First-principles data

With PBEsol on HSE06 geometries, we obtain for Ga on N's site in wurtzite GaN [P63mc] (charge +1, spin 3/2, about C3v symmetry, nucleus: Ga with 4 N at 1.92 to 1.96 Å, 4.94 Å from the atom with the most spin, mean of 3 alike) a ⁶⁹Ga quadrupole coupling constant of -10.4 MHz and an integrated spin magnetization in the atom's Voronoi volume of 0.009 electrons.
With DD-PBE0 on HSE06 geometries, we obtain for substitutional sulfur on the oxygen site in InGaZnO4 (IGZO) [P2/m] (Ga and Zn ordered in rows, charge +1, spin 1/2, on the O site with 2 Ga and 2 Zn at a mean 2.03 Å, about Cs symmetry, nucleus: Ga with 3 O at 1.82 to 1.89 Å and 1 S at 2.25 Å, 2.25 Å from the atom with the most spin, mean of 2 alike) (remark: this charge is never the stable one; the sign means little, as η is near 1) a ⁶⁹Ga quadrupole coupling constant of -29.0 MHz.